1. amorphous gallium zinc oxide with an atomic Ga:Zn ratio of 1:1, Zn atom (neighbours O at 1.92, 1.99 and 2.04 Å; nearest metal Ga at 2.54 Å; 1.7 Å from the defect) at an O vacancy with one H 2.5 Å away (charge 0; as H on metal; the missing O was bonded to 1 Ga and 2 Zn; the metals nearest to the vacant site are Ga at 1.6 Å, Zn at 1.7 Å, Zn at 2.3 Å, Ga at 3.2 Å and Ga at 3.4 Å): HSE06 on r2SCAN geometries (remark: not checked against measurements; a learned potential made the glass; the isotropic part lacks core polarization; this form is never the stable one in HSE06) isotropic part of the ⁶⁷Zn hyperfine interaction 367 MHz, ⁶⁷Zn hyperfine principal value (smallest in magnitude) 353 MHz, principal ⁶⁷Zn HFCC (middle in magnitude) 355 MHz, ⁶⁷Zn hyperfine tensor eigenvalue of greatest magnitude 393 MHz
2. amorphous gallium zinc oxide with an atomic Ga:Zn ratio of 1:2, Zn atom (neighbours O at 1.88 and 1.93 Å; H at 1.74 Å; nearest metal Ga at 2.55 Å; 1.55 Å from the defect) at an O vacancy holding one H (charge 0; as H on metal; the missing O was bonded to 2 Ga and 1 Zn; nearest metals Zn at 1.6 Å, Ga at 1.9 Å, Ga at 2.1 Å, Zn at 3.1 Å and Zn at 3.5 Å): HSE06 on r2SCAN geometries (remark: not checked against measurements; a learned potential made the glass; the isotropic part lacks core polarization; this form is never the stable one in HSE06) isotropic part of the ⁶⁷Zn hyperfine interaction 58.2 MHz, ⁶⁷Zn hyperfine principal value (smallest in magnitude) 44.9 MHz, principal ⁶⁷Zn HFCC (middle in magnitude) 46.0 MHz, ⁶⁷Zn hyperfine tensor eigenvalue of greatest magnitude 83.6 MHz